DFT results

formula & symmetry & system & functional & remark & result \\
\hline
fct iron platinum & - & - & HSE06 hybrid DFT & - & lowest optical phonon frequency at Γ (imaginary shown as negative) 163.2 cm^-1 \\
Sr3MgO & Pm-3m & - & WC & doubtful: it includes the strain energy of another functional's geometry & E_form -1.10 eV per atom \\
RbAg2RhF6 & R-3 & +0.8% biaxial strain parallel to (11-20) & WC & - & atomic volume 16.6 Å^3/atom \\
Ti3NbRu4 & Pmmm & - & optPBE-vdW & - & atomic volume 15.0 Å^3/atom \\
Zr2MoB6 & P6/mmm & - & SevenNet-0 (machine-learned potential) & - & compression modulus 251 GPa \\
YAuGa & P63/mmc & - & HSEsol & - & calculated bandgap energy 0.00 eV \\
ordered Si0.5Sn0.5 & R-3m & -0.5% axial strain in the [0001] direction & r2SCAN meta-GGA & - & atomic volume 27.0 Å^3/atom \\
Sr2In2Si2PN5 & P1 & - & MACE-MPA-0+D3(BJ) (machine-learned potential) & - & Hill-averaged shear modulus GH 36.93 GPa; E_Hill 97.35 GPa; ν (Hill average) 0.318; polycrystalline P-wave velocity 5.301 km s⁻¹; transverse sound velocity vt of the polycrystalline aggregate 2.739 km s⁻¹; elastic Debye temperature θD 363.9 K \\
GaAl2BSb4 & Pm & - & r²SCAN+SOC & - & electron effective mass m* 0.21 m0 \\
GaBrI2 & Cm & - & RS-DDH & - & calculated bandgap energy 3.60 eV \\
Cu2InAlTe4 & I-4 & - & HSE06 hybrid DFT & - & atomic volume 29.1 Å^3/atom \\
Mo2PtNi & Pmmm & - & r2SCAN meta-GGA & - & compression modulus 273 GPa \\